Q: What does RPBE give for Si at the fcc Cu Σ19(331)[1-10] symmetric tilt grain boundary (solute coverage of one atom per 1.11 nm²) (remark: the same calculation in r2SCAN missed its lab check)?
A: The E<sub>seg</sub> at the most favorable segregation site, relative to a substitutional site in bulk Cu (negative if bound) is -0.19 eV.

Q: What does LDA on r2SCAN+rVV10 geometries give for a Pca2_1 ZrO<sub>2</sub> (010) slab in vacuum (6 cation layers) (polar axis c, 2×1 cell, bare, doped with 1 Al for Zr and 1 interstitial H per 54 Å² cell, dopants in the middle layers) (remark: not checked against measurements)?
A: The solution energy (corundum and H<sub>2</sub>O consumed, monoclinic ZrO<sub>2</sub> formed) is 0.204 eV per Al and the magnitude of the doping-induced change in the vacuum-level step is 0.11 eV.

Q: What does r2SCAN on r2SCAN+rVV10 geometries give for an F atom (in ClF; bonded to Cl) of reacted ClF3 (split into ClF2 (on In and O) and F (on In)) on bare bixbyite In2O3(111) (coverage 0.56 per nm²) (remark: other products may be lower; less sure, as electrons probably drifted into a level that the hole pulls down)?
A: The Bader charge of F with the core hole (hole charge included) is 0.09 e and the change in adsorbate Bader electron population from the ground state to the core-hole state (overestimates electron transfer) is 0.49.

Q: What does r2SCAN meta-GGA give for Si interstitial migration in C1 Mo2 [Pbcn, #60] (setting with a shortest and b longest) (remark: not checked against measurements)?
A: The diffusion barrier along [001] is 1.53 eV, the migration barrier within the (010) plane is 2.35 eV, the E<sub>m</sub> (3D) is 2.50 eV and the transition-state solution energy of Si, highest saddle, vs. elemental bulk Si is 5.12 eV.

Task: estimate the RPBE at r2SCAN's lattice result for a N<sub>Ga</sub> center in wurtzite GaN (charge +3, Cs symmetry, local vibrational mode: the highest of 6, mainly a stretch of N-N).
Answer: ν<sub>harm</sub> 1053 cm⁻¹

Q: What does r2SCAN+rVV10 give for a lone Cl adatom on W-terminated WC(0001) with nothing else adsorbed?
A: The d<sub>min</sub>(adatom–W) at the saddle point of the lowest-energy hopping path is 2.50 Å, the Δz from the clean surface's topmost atom, at the saddle point of the hop with the lowest activation energy is 2.02 Å, the net Bader charge at the saddle point of the lowest-energy hopping path is -0.63 e and the Hirshfeld spin moment (absolute value) of the diffusing adatom at the top of the lowest hopping barrier is 0.00 μB.

Task: estimate the r2SCAN+rVV10 result for wurtzite AlN with 8.33% of the anions replaced by As (stress-free conditions, Al<sub>48</sub>N<sub>44</sub>As<sub>4</sub> computational cell, 48 formula units reversing polarization by the lowest-barrier unconstrained path located) (remark: not checked against measurements).
Answer: polarization switching barrier 84.0 meV per formula unit

Task: estimate the r2SCAN+rVV10 with HSE06 band edges + a polaron self-interaction correction result for a N<sub>Se</sub> center in Mg1 Se2 Zn1 [P-4m2, #115] (alloy with an ordered atomic arrangement) (remark: may be too deep; the host's gap may be too narrow; this method missed its lab check).
Answer: (0/-) acceptor level above the valence band 0.53 eV and (0/-) acceptor level below the conduction band 2.41 eV

Q: What does HSE06 hybrid DFT give for N_O point defect close to the interface of amorphous HfO<sub>2</sub> on amorphous In<sub>3</sub>GaZn<sub>2</sub>O<sub>8</sub> (2.6 Å from interface 1 on the amorphous In<sub>3</sub>GaZn<sub>2</sub>O<sub>8</sub> side) (remark: one site in one model; a metastable level; the glass itself may hold the carrier; includes a wider rearrangement of the stack; this method missed its lab check)?
A: The defect level (+2/+1) above E<sub>V</sub> of a-In<sub>3</sub>GaZn<sub>2</sub>O<sub>8</sub> is 1.54 eV and the defect level (+1/0) above E<sub>V</sub> of a-In<sub>3</sub>GaZn<sub>2</sub>O<sub>8</sub> is 1.83 eV.

Task: estimate the HSE06 hybrid DFT result for Si_Hf point defect close to the interface of amorphous HfO<sub>2</sub> on amorphous InGaZnO<sub>4</sub> (2.6 Å from interface 1 on the amorphous HfO<sub>2</sub> side) (remark: one site in one model; shallow levels aren't counted; includes a wider rearrangement of the stack).
Answer: preferred charge state for a Fermi level at the valence band top of amorphous InGaZnO<sub>4</sub> 2 e and equilibrium charge state at E<sub>F</sub> = E<sub>C</sub> in a-InGaZnO<sub>4</sub> 0.00 e

Q: What does HISS give for the Mg<sub>Si</sub>–Ti<sub>Si</sub> complex in β-Si<sub>3</sub>N<sub>4</sub> [P6<sub>3</sub>/m, #176] (μ<sub>tot</sub>(q = 0) = 0 μB, μ<sub>tot</sub>(q = -1) = 1 μB, q = -1 in a metastable atomic configuration) (remark: such values missed their lab check)?
A: The reorganisation energy λ for q = -1, starting at the q = 0 equilibrium geometry is 3.35 eV.

Q: What does transition-state theory on HSE06-D3(BJ)//r2SCAN+rVV10 give for the reaction H* + H* → H2(g) (recombinative desorption) at two bonded surface atoms (Ga-H and N-H) on otherwise clean (110)-oriented GaAs surface (1.35 nm² surface cell) (remark: r2SCAN+rVV10 missed its lab check on barriers)?
A: The base-10 logarithm of the barrier-crossing rate constant in s⁻¹ at 400 °C is -1.1, the base-10 logarithm of the barrier-crossing rate constant in s⁻¹ at 550 °C is 1.5 and the base-10 logarithm of the barrier-crossing rate constant in s⁻¹ at 700 °C is 3.4.

Q: What does rev-vdW-DF2 give for SiCH₃* on Si-terminated IrSi(011) (b < a < c) at a preadsorbed Si coverage of 12.7 nm⁻² (cell cross-section 1.57 nm^2) (remark: the surface itself rearranges)?
A: The Bader charge on the adsorbate (net) is 0.12 e, the change in surface work function after adsorption is -0.32 eV and the ω<sub>max</sub> of the adsorbate (harmonic) is 3014 cm⁻¹.

Task: estimate the TASK on r2SCAN geometries result for Te-substituted Si<sub>3</sub>Ge (P-4m2, 0.521% of Si atoms replaced, dopant density 1.9×10²⁰ cm⁻³) (ordered alloy, periodic neutral dopants, site beside 2 Si and 2 Ge, undoped r2SCAN lattice, site symmetry mm2, no SOC) (remark: not checked against measurements; another form is close in energy, and other methods may prefer it; its carriers are neither clearly free nor bound).
Answer: fraction of the conduction band edge state on tellurium 1.7 % and conduction band edge spin splitting (minority minus majority) 0.008 eV

Task: estimate the r2SCAN-D4//ωB97X-D3(BJ) result for gas-phase protolytic ligand exchange between TaI<sub>5</sub> and HN(CH<sub>3</sub>)<sub>2</sub> forming Ta(N(CH<sub>3</sub>)<sub>2</sub>)I4 and HI (remark: the same calculation in ωB97M-V missed its lab check on activation energies; part of the path wasn't followed, so the barrier may be higher).
Answer: H(TS) − ΣH(isolated starting reactants) at 298 K for step 2 of 2 on the singlet path -1.2 kJ/mol

Q: What does rev-vdW-DF2 give for O at the transition state for diffusion into the stepped Ir(211) surface (weakest-bound atom of a 5.5 atoms/nm² O adlayer (4 per supercell), between its preferred adsorption site and its preferred subsurface site in the top 2.15 Å, others still adsorbed) (remark: the highest saddle may be that of a move along the surface; rough, as the saddle is mainly a motion of other atoms; the saddle leads to a state with a displaced host atom)?
A: The frequency ν of the softer of the two O vibrations perpendicular to the diffusion path, host held fixed is 412 cm⁻¹ and the frozen-host vibration frequency of the oxygen atom for the harder of its two modes transverse to the path is 537 cm⁻¹.

Q: What does r2SCAN+rVV10 on rescaled rev-vdW-DF2 geometries give for a layer of atomic N on the Sc-terminated ScSi(010) surface (axes c < a < b, 10.3 N atoms/nm²) (remark: the same calculation in rev-vdW-DF2 missed its lab check on pure metals)?
A: The layer adsorption energy per N atom, referenced to NH<sub>3</sub>(g) minus 3/2 H<sub>2</sub>(g), exothermic negative is -0.43 eV.

Q: What does rev-vdW-DF2 give for adsorbed CH<sub>3</sub>N(CH<sub>2</sub>)CHC(CH<sub>2</sub>)O on Ni–Si-terminated NiSi(010) (lattice constants ordered b < a < c)?
A: The shortest interfacial C–Si bond, adsorbate C to surface Si is 1.95 Å, the shortest interfacial O–Si bond, adsorbate O to surface Si is 1.71 Å, the longest C-C bond length in the adsorbate is 1.48 Å, the carbon–oxygen bond length in the adsorbate is 1.35 Å and the longest intra-adsorbate C-N bond length is 1.45 Å.

Q: What does r2SCAN+rVV10 give for the etch step (*Ge)SiCl3 + H(g) → *Ge• + SiHCl3(g) (H• breaking the last Si-Ge back bond, from the Si side) on mono-H-terminated Ge(111), one H per top-layer Ge (1.25 nm² surface cell) (remark: this method missed its lab check on barriers; no saddle was found; semilocal DFT tends to lower or remove radicals' barriers)?
A: The transition-state energy relative to the initial state of the path is 0.00 eV and the E<sub>a</sub>,overall (largest rise from any state to a later one, incl. desorption) is 0.31 eV.

Task: estimate the r2SCAN on HSE06 geometries result for Al on Zr's site next to Cl on O's site in monoclinic ZrO2 [P21/c] (charge -1, spin 1/2, on the O site with 3 Zr at a mean 2.09 Å, about C1 symmetry, nucleus: Zr with 7 O at 2.03 to 2.33 Å, 3.96 Å from the atom with the most spin) (remark: not checked against measurements).
Answer: e²qQ/h (⁹¹Zr) -31.8 MHz

Q: What does harmonic transition-state theory on r2SCAN+rVV10//rev-vdW-DF2 give for the elementary step MoO<sub>2</sub>I<sub>2</sub>* + B* ⟶ MoO<sub>2</sub>I* + BI* on B-precovered Mo(321) at 16.2 B per nm² (surface cell area 1.11 nm²) (remark: the same calculation in rev-vdW-DF2 missed its lab check on clean surfaces' barriers; it may split as it lands; the search may have missed a lower arrangement of the layer; may be too fast, as any rise to the separated fragments isn't counted)?
A: The log10 k<sub>fwd</sub> (s⁻¹ per site, unit coverages) at 200 °C is 4.8, the log10 k<sub>fwd</sub> (s⁻¹ per site, unit coverages) at 300 °C is 6.3 and the log10 k<sub>fwd</sub> (s⁻¹ per site, unit coverages) at 400 °C is 7.3.

Q: What does r2SCAN+rVV10 on r2SCAN geometries give for an interstitial Al in PSG, P/Si = 0.125 (charge state q = +2, electron chemical potential at midgap, average over the cells' most stable sites) (remark: not checked against measurements; the glass is a bond-switching model)?
A: The E<sub>sol</sub> vs. bulk Al is 0.97 eV.

Task: estimate the rev-vdW-DF2 result for solid Fe(C6H8P)(C5H5) (C6H8P has SMILES PCc1cc[cH-]c1) (molecular crystal, space group P21/c, 4 formula units per primitive cell) (remark: this method missed its lab check on differences between like compounds; this functional's sublimation energies depend on the pseudopotentials).
Answer: electronic sublimation energy (no vibrational corrections) 97.1 kJ/mol, ΔH<sub>subl</sub> at T = 298 K 92.3 kJ/mol, E(unrelaxed isolated molecule) − E(crystal per molecule) 98.1 kJ/mol and intramolecular energy change on going from the crystal conformation to the relaxed gas-phase conformation -1.0 kJ/mol

Q: What does RPBE on r2SCAN+rVV10 geometries give for an MFM capacitor at V = 0 (film: Pca21 Hf<sub>0.5</sub>Zr<sub>0.5</sub>O<sub>2</sub> (001), both electrodes: Mo (110)) (8 cation planes thick, ordered alloy, bcc Mo strained to fit the film, single domain, polarization counted from cubic fluorite, with Ge in place of all the outermost cations at its top interface) (remark: not checked against measurements; an interface reacted; such voltages were far off in lab checks, mostly with the wrong sign)?
A: The internal bias voltage at zero displacement field (top minus bottom electron barrier height) is 0.46 V.

Q: What does DFT (PBEsol) give for Al2 Pt1 [Fm-3m, #225] (fluorite phase, relaxed tensile test along [100], constant confining pressure of 8 GPa, σ and ε referenced to the hydrostatically compressed crystal) (remark: past the first instability in r2SCAN)?
A: The true axial stress σ<sub>t</sub> under 55% tensile strain is 46.0 GPa, the true axial stress σ<sub>t</sub> under 57.5% tensile strain is 45.9 GPa, the true axial stress σ<sub>t</sub> under 60% tensile strain is 45.6 GPa and the true axial stress σ<sub>t</sub> under 62.5% tensile strain is 44.6 GPa.

Q: What does PBEsol on HSE06 geometries give for an O vacancy (charge 0; 5.9 Å into the monoclinic HfO2 from the interface; nearest its centre are Hf at 2.0 Å, Hf at 2.0 Å and Hf at 2.1 Å) in a stack of monoclinic HfO2(001) on amorphous SiO2 (remark: atoms' shifts narrowly missed their lab check; one small model of the interface)?
A: The initial-state ΔBE(O 1s) due to the defect (avg. of 3 atoms, 2.9 Å from defect center) is 0.02 eV, the O 1s ΔBE due to the defect (initial state, single atom, r = 3.0 Å from the defect centre) is -0.01 eV, the O 1s ΔBE due to the defect (initial state, single atom, r = 3.4 Å from the defect centre) is 0.01 eV, the O 1s ΔBE due to the defect (initial state, single atom, r = 3.5 Å from the defect centre) is -0.03 eV, the defect-induced initial-state Hf 4f binding-energy shift for one atom 3.6 Å from the defect center (lower-valued of 2 site types at that distance) is -0.01 eV and the initial-state Hf 4f core-electron binding energy shift (ΔCEBE) induced by the defect on one atom lying 3.6 Å from its centre, the higher in value of 2 classes at that radius is 0.05 eV.

Task: estimate the LAK with a full core hole on r2SCAN geometries result for the O atom (of those within 4 Å) whose 1s level changes most at an O vacancy (charge 0) in In-Ga-Zn oxide (amorphous, 10:1:1 metal atomic ratio) (remark: such values missed their lab check; a learned potential made the glass; some sites may ionize in a larger cell; some sites aren't minima in HSE06; some sites include a lasting rearrangement of the glass).
Answer: shift in the O K-edge absorption threshold from that of the same atom with no defect, average of the 4 sites with bonds to 2 indium and 1 gallium atoms -0.51 eV, ΔE<sub>onset</sub>(O K-edge), defect minus pristine at the same atom, mean of 6 sites bonded to 3 In -0.44 eV, ΔE<sub>onset</sub>(O K-edge), defect minus pristine at the same atom, mean of 8 sites bonded to 4 In -0.46 eV, shift in the centre of gravity of the O K-edge absorption with respect to the same atom in the absence of the defect, mean across 26 sites -0.11 eV, first-moment (centroid) shift ΔE of the O K-edge absorption versus the same atom in the defect-free host, lowest of 26 sites -0.63 eV and shift in the center of gravity of the O K-edge absorption spectrum relative to the same atom in the defect-free structure, highest value among 26 sites 0.42 eV

Q: What does r2SCAN with semicore states give for an O atom (bonded to 2 In and 2 Zn at 1.92 to 2.29 Å) in a-In-Zn-O (cation ratio In:Zn = 2:1) (quenched structure 8, no defects) (remark: such values missed their lab check; a learned potential made the glass)?
A: The ¹⁷O QCC (C_Q) is -1.40 MHz.

Task: estimate the r2SCAN ΔSCF result for a Ga atom (neighbours O at 1.80, 1.86, 1.86 and 1.87 Å; nearest metal Ga at 3.11 Å; 2.56 Å from the defect) at an O vacancy (charge +2; the missing O was bonded to 1 In and 2 Ga; nearest metals Ga at 2.6 Å, In at 2.6 Å, Ga at 2.8 Å, Ga at 3.0 Å and Ga at 3.2 Å) in amorphous In-Ga-Zn oxide (In:Ga:Zn = 1:4:1) (remark: not checked against measurements; a learned potential made the glass; without the cell's charged background, about 0.2 eV higher per unit of positive charge).
Answer: Ga 2p core-level shift (CLS) from the mean Ga binding energy in the pristine film 0.09 eV

Q: What does HSE06 hybrid DFT give for substitutional In on the As site near the In-terminated InAs(001) surface covered with HfO<sub>2</sub> (1.1 Å into the InAs from interface 2, the lower cation-terminated (001) face of InAs against HfO2, at a site bonded to 4 In) (remark: one site in one model; one charge is only metastable; includes a wider rearrangement of the stack; not converged with the cell's size; this method missed its lab check; includes rebonding)?
A: The offset ΔQ of the potential energy minima in the configuration coordinate diagram, +2/0 is 48.3 amu^½ Å.

Task: estimate the r2SCAN meta-GGA result for an In atom (neighbours O at 2.13, 2.13, 2.15, 2.19 and 2.20 Å; nearest metal Zn at 2.96 Å; 5.37 Å from the defect) at an O vacancy with one H 2.0 Å away (charge 0; as H on metal; the missing O was bonded to 4 Zn; the metals nearest to the vacant site are Zn at 1.9 Å, Zn at 1.9 Å, Zn at 2.3 Å, Zn at 2.4 Å and Zn at 3.4 Å) in a-In-Zn-O (cation ratio In:Zn = 1:5) (remark: a learned potential made the glass; it may ionize in a larger cell; this form is never the stable one in HSE06).
Answer: s-projected atomic spin population (PAW sphere) 0.002 electrons, α minus β p-electron population in the atom's PAW sphere 0.001 electrons and on-site d spin population (PAW sphere) 0.000 electrons

Task: estimate the HSE06 on r2SCAN geometries result for an O atom (bonded to 3 Ga; 2.61 Å from the defect) at an O vacancy with one H 2.5 Å away (charge -1; as H on metal; the missing O was bonded to 3 Ga; the metals nearest to the vacant site are Ga at 1.1 Å, Ga at 1.6 Å, Ga at 2.5 Å, Ga at 3.1 Å and Ga at 3.4 Å) in amorphous Ga2O3 (remark: such values missed their lab check; a learned potential made the glass; metals trap two of the electrons).
Answer: ¹⁷O QCC (C_Q) 5.69 MHz